At the r2SCAN level, ScZn2In in Ama2 shows a reflectance at 450 nm of 55 %, a reflectance at 550 nm of 56 %, a reflectance at 633 nm of 59 % and a reflectance at 650 nm of 60 %.

According to r2SCAN, PaOsSn in P-62m has a reflectance at 450 nm of 54 %, a reflectance at 550 nm of 53 %, a reflectance at 633 nm of 51 % and a reflectance at 650 nm of 51 %.

According to r2SCAN, Fe2AlB2 in P4/mbm has a reflectance at 450 nm of 46 %, a reflectance at 550 nm of 46 %, a reflectance at 633 nm of 52 % and a reflectance at 650 nm of 53 %.

At the r2SCAN level, SrCa2Zn2 in Cmmm shows a reflectance at 450 nm of 65 %, a reflectance at 550 nm of 71 %, a reflectance at 633 nm of 76 % and a reflectance at 650 nm of 77 %.

At the r2SCAN level, TbNi2P2 in I4/mmm shows a reflectance at 450 nm of 43 %, a reflectance at 550 nm of 43 %, a reflectance at 633 nm of 46 % and a reflectance at 650 nm of 47 %.

At the r2SCAN level, In8GaSn6 in R-3 shows a reflectance at 450 nm of 82 %, a reflectance at 550 nm of 82 %, a reflectance at 633 nm of 83 % and a reflectance at 650 nm of 83 %.

At the r2SCAN level, Pt12ZnGa3 in P4/mmm shows a reflectance at 450 nm of 65 %, a reflectance at 550 nm of 64 %, a reflectance at 633 nm of 60 % and a reflectance at 650 nm of 59 %.

According to r2SCAN, RuIr3Si2 in Pmc21 has a reflectance at 450 nm of 53 %, a reflectance at 550 nm of 54 %, a reflectance at 633 nm of 55 % and a reflectance at 650 nm of 56 %.

At the r2SCAN level, La3Ni2Zn2Si4 in Immm shows a reflectance at 450 nm of 40 %, a reflectance at 550 nm of 47 %, a reflectance at 633 nm of 48 % and a reflectance at 650 nm of 48 %.

At the r2SCAN level, HfNbGa2 in Amm2 shows a reflectance at 450 nm of 42 %, a reflectance at 550 nm of 47 %, a reflectance at 633 nm of 49 % and a reflectance at 650 nm of 49 %.

At the r2SCAN level, CuAg4Ga7 in P-3m1 shows a reflectance at 450 nm of 81 %, a reflectance at 550 nm of 81 %, a reflectance at 633 nm of 82 % and a reflectance at 650 nm of 82 %.

According to r2SCAN, BaScZn10 in Pmmm has a reflectance at 450 nm of 60 %, a reflectance at 550 nm of 60 %, a reflectance at 633 nm of 60 % and a reflectance at 650 nm of 60 %.

According to r2SCAN, Pd3Ag2Au6 in C2/m has a reflectance at 450 nm of 51 %, a reflectance at 550 nm of 56 %, a reflectance at 633 nm of 61 % and a reflectance at 650 nm of 61 %.

According to r2SCAN, Zr2Ir3Si in R-3m has a reflectance at 450 nm of 49 %, a reflectance at 550 nm of 54 %, a reflectance at 633 nm of 54 % and a reflectance at 650 nm of 54 %.

At the r2SCAN level, TaGa2Al in I4/mmm shows a reflectance at 450 nm of 56 %, a reflectance at 550 nm of 49 %, a reflectance at 633 nm of 52 % and a reflectance at 650 nm of 53 %.

According to r2SCAN, Pd5GeP in P4/mmm has a reflectance at 450 nm of 58 %, a reflectance at 550 nm of 61 %, a reflectance at 633 nm of 61 % and a reflectance at 650 nm of 60 %.